Calculated properties

SnRhTa₆ (Pm3̄) was studied in DFT (r2SCAN), where its ε″ (interband, 0.5 eV) equals 96, its ε″ (interband, 0.75 eV) equals 42, its ε″ (interband, 1 eV) equals 36, its ε″ (interband, 1.25 eV) equals 42, its ε″ (interband, 1.5 eV) equals 46 and its ε″ (interband, 2 eV) equals 38.
In₃Pd₄Zr (P4/mmm) was studied in DFT (r2SCAN), where its ε″ (interband, 3 eV) equals 16 and its ε″ (interband, 5 eV) equals 7.7.
Within DFT (r2SCAN), Ru₅TaY₂B₂ (P4/mbm) is found to have an ε″ (interband, 3 eV) of 23 and an ε″ (interband, 5 eV) of 12.
Within DFT (r2SCAN), Sn₆NiCo (C2/m) is found to have an ε″ (interband, 3 eV) of 20 and an ε″ (interband, 5 eV) of 5.9.
Within DFT (r2SCAN), Rh2ZnSn4 (R-3m) is found to have an ε″ (interband, 0.5 eV) of 73, an ε″ (interband, 0.75 eV) of 49, an ε″ (interband, 1 eV) of 34, an ε″ (interband, 1.25 eV) of 25, an ε″ (interband, 1.5 eV) of 14 and an ε″ (interband, 2 eV) of 13.
Chevrel phase Mo₆TmSe₈ was studied in DFT (r2SCAN), where its ε″ (interband, 3 eV) equals 13 and its ε″ (interband, 5 eV) equals 13.
Within DFT (r2SCAN), Cu2HgSnS4 (I-42m) is found to have an ε″ (interband, 0.5 eV) of 3.6, an ε″ (interband, 0.75 eV) of 3.3, an ε″ (interband, 1 eV) of 3.5, an ε″ (interband, 1.25 eV) of 4.1, an ε″ (interband, 1.5 eV) of 5.6 and an ε″ (interband, 2 eV) of 5.3.
GaPtNb₂ (P4/mmm) was studied in DFT (r2SCAN), where its ε″ (interband, 3 eV) equals 10 and its ε″ (interband, 5 eV) equals 9.4.